RuRhCoAl (P3m1), (11-20) surface, 6.8 Å film by r2SCAN+rVV10 → E_surf 2.60 J/m^2
HfZrBi (I4mm), (100) surface, 11.2 Å film by optB86b-vdW (remark: doubtful: it includes the strain energy of another functional's geometry) → E_surf 1.73 J/m^2
InBaP (No. 62), (100) surface, thickness t = 15.2 Å by PET-OMat-S (machine-learned potential) → E_surf 0.64 J/m^2
ZnNaKSe2 (No. 15), (001) surface, thickness t = 10.8 Å by r2SCAN+D3(BJ) → E_surf 0.38 J/m^2